DFT results

A neutral Yb-on-Bi antisite in Yb4Bi3 (I-43d) (28-atom cell) was studied in HSE, where its density of electronic states g(E) within roughly 0.4 eV on either side of the Fermi level equals 0.360 states/eV per atom.
Within EAM (force field), TiAu2Cu (P4/mmm) (remark: doubtful: it relaxed to a cell whose proportions differ from the given one's by over 8%) is found to have a softest optical mode frequency at q = 0 (negative if unstable) of 71.16 1/cm.
cubic RhAsTe (P2$_{1}$3) was studied in r²SCAN+D3(BJ)+SOC, where its average volume per atom equals 19.6 Å^3/atom.
The neutral $\mathrm{V_{Pb}}$ defect in rhombohedral HgPbO$_{3}$ (R$\bar{3}$) (40-atom cell) was studied in HSE03, where its computed energy gap between occupied and unoccupied states equals 0.000 eV.
Within GGA-PBEsol, the neutral $\mathrm{Li_{S}}$ defect in orthorhombic Li$_{2}$SO$_{4}$ (Cmcm) (42-atom cell) is found to have a cell spin magnetic moment of 5 Bohr magnetons and a maximum atom-resolved spin moment of 1.222 Bohr magnetons.
Within HSE, Rh2In2Sn (P4/mbm) (remark: doubtful: it includes the strain energy of another functional's geometry) is found to have an enthalpy of formation of -0.50 eV atom⁻¹.
A neutral In vacancy in MgIr2In (Fm-3m) (32-atom cell, from the pure elements) was studied in PET-OMat-S (machine-learned potential), where its defect formation enthalpy ΔH$_{f}$ equals 4.03 eV.
the (100) tetragonal Al$_{3}$AsSb$_{2}$ surface (I$\bar{4}$m2) (6.4 Å film) was studied in r²SCAN, where its conduction band minimum below the vacuum level equals 4.91 eV.
Within r²SCAN+rVV10, a 2D slab of trigonal NiSe (P$\bar{3}$m1) (2 layers) is found to have an average nearest-neighbor distance ⟨d$_{NN}$⟩ of 2.304 Å, a separation of the outermost nuclei along the surface normal of 9.494 Å and an average interlayer spacing of 6.291 Å.
Within BEEF-vdW, the (100) tetragonal BaNiSnGe$_{2}$ surface (I4mm) (4.6 Å film) is found to have a WF of 3.62 eV.
the (110) tetragonal Ti$_{2}$Mo$_{2}$Rh surface (I4/mmm) (4.4 Å film) was studied in r²SCAN, where its WF equals 4.30 eV.
monoclinic TiSnS$_{3}$Se (Cm) was studied in r²SCAN+D3(BJ), where its enthalpy of formation equals -0.96 eV atom⁻¹.
monoclinic ordered Ag$_{2}$Te$_{0.5}$Se$_{1.5}$S (Cm) was studied in r²SCAN, where its D$_{calc}$ equals 6.828 g/cm3, its average nearest-neighbor distance ⟨d$_{NN}$⟩ equals 2.651 Å, its unit-cell edge length a equals 12.37 Å, its b-axis lattice constant equals 5.420 Å, its length of lattice vector c equals 8.772 Å and its ∠(a, c) of the conventional cell equals 134.7 deg.
Within HSE, Mn substituting for Li (3-fold site) in Li2TiTeO6 (R3) (1 in 8) (remark: doubtful: it includes the strain energy of another functional's geometry) is found to have a ΔE$_{sub}$ of 1.65 eV.
Within r²SCAN+rVV10, tetragonal Ta$_{3}$Ni$_{2}$ (I4/mmm) is found to have an enthalpy of formation of -0.16 eV atom⁻¹.
The $\mathrm{Hg_{Cd}}$ defect (next to 3 S and 1 Se) in trigonal Mg$_{3}$Cd$_{3}$S$_{2}$Se$_{4}$ (P3m1) (1 in 12) was studied in r²SCAN, where its ΔE$_{sub}$ equals 1.18 eV.
Within r²SCAN+D3(BJ), the $\mathrm{Ga_{Pt}}$ defect (site 1 of 3) in trigonal TaPt$_{3}$Se$_{6}$Te$_{2}$ (P3m1) (1 in 9) is found to have a density of electronic states g(E) within roughly 0.4 eV on either side of the Fermi level of 0.340 states/eV per atom.
As substituting for O (6-fold site) in T′-La2CuO4 (I4/mmm) (1 in 20) was studied in r²SCAN, where its density of electronic states g(E) within roughly 0.4 eV on either side of the Fermi level equals 0.155 states/eV per atom.
As measured, undoped AgCd2GaS4 (orthorhombic, Pmn21) has an optical gap of 2.15 eV (300 K). Within GW (G0W0 from r²SCAN), Ge substituting for S (site 1 of 3) in AgCd2GaS4 (Pmn21) (1 in 16) (remark: doubtful) is found to have a computed maximum bandgap in the neighbourhood of the Fermi energy of 1.013 eV.
W3MoSi8 (Cmmm) was studied in r²SCAN, where its density of electronic states g(E) within roughly 0.4 eV on either side of the Fermi level equals 0.101 states/eV per atom.
A neutral Li vacancy in a sheet of LiH2N (48-atom cell) was studied in HSEsol (remark: doubtful), where its WF equals 5.36 eV.
Within r²SCAN, the neutral $\mathrm{V_{Ag}}$ defect (site 4 of 4) in triclinic Ag$_{7}$Al (P$\bar{1}$) (24-atom cell, Ag-rich) is found to have a defect formation enthalpy ΔH$_{f}$ of 0.76 eV.
orthorhombic ordered Ba$_{0.5}$Sr$_{0.5}$Al (Cmcm) was studied in r²SCAN, where its unit-cell edge length a equals 4.560 Å, its b-axis lattice constant equals 17.88 Å, its length of lattice vector c equals 7.845 Å, its D$_{calc}$ equals 2.896 g/cm3, its average nearest-neighbor distance ⟨d$_{NN}$⟩ equals 3.070 Å and its shortest nearest-neighbor distance equals 2.618 Å.
Within AM05, the neutral $\mathrm{F_{i}}$ defect in double perovskite Ca$_{2}$OsInO$_{6}$ (40-atom cell, from the pure elements) (remark: not the ground state; doubtful: it includes the strain energy of another functional's geometry) is found to have a defect formation enthalpy ΔH$_{f}$ of -1.04 eV.
tetragonal BeCd$_{2}$SeTe$_{2}$ (I$\bar{4}$m2) was studied in HSE, where its unit-cell edge length a equals 4.271 Å, its length of lattice vector c equals 18.81 Å, its D$_{calc}$ equals 5.500 g/cm3, its average nearest-neighbor distance ⟨d$_{NN}$⟩ equals 2.579 Å and its shortest nearest-neighbor distance equals 2.502 Å.
Within r²SCAN, the neutral $\mathrm{V_{As}}$ defect (site 1 of 8) in monoclinic ordered In$_{0.25}$Al$_{0.75}$BAs$_{2}$ (Cm) (48-atom cell) is found to have a density of electronic states g(E) within roughly 0.4 eV on either side of the Fermi level of 0.090 states/eV per atom.
the (100) tetragonal Ti$_{2}$CuH$_{2}$ surface (I4/mmm) (4.7 Å film) was studied in optB88-vdW, where its WF equals 3.78 eV.
Within r²SCAN+D3(BJ), the $\mathrm{P_{S}}$ defect (site 4 of 8) in trigonal ZrSn$_{3}$S$_{8}$ (P3m1) (1 in 24) is found to have a cell spin magnetic moment of 1 Bohr magnetons and a maximum atom-resolved spin moment of 0.459 Bohr magnetons.
The neutral $\mathrm{Zn_{i}}$ defect in orthorhombic Sr$_{4}$PdZn$_{3}$ (Pmm2) (32-atom cell, from the pure elements) was studied in PET-OMAD-S (machine-learned potential), where its defect formation enthalpy ΔH$_{f}$ equals 0.70 eV.
The neutral $\mathrm{B_{i}}$ defect in tetragonal TaCuGe$_{2}$ (P4/nmm) (32-atom cell, from the pure elements) was studied in HSE (remark: doubtful: it includes the strain energy of another functional's geometry), where its defect formation enthalpy ΔH$_{f}$ equals 2.39 eV.
Within r²SCAN, the neutral $\mathrm{V_{Mn}}$ defect (site 3 of 3) in rhombohedral BaMnO$_{3}$ (R3m) (30-atom cell) is found to have a computed maximum bandgap in the neighbourhood of the Fermi energy of 0.853 eV and a computed energy gap between occupied and unoccupied states of 0.000 eV.
Within GGA-PBEsol, the (110) surface of TaMoNiAl (F-43m) (4.3 Å film) is found to have an E$_{surf}$ of 2.17 J/m2.